Pb1 Se1 Te1 Zn1, sheet by LDA (VWN) => theoretical band gap E$_g$ 1.2 eV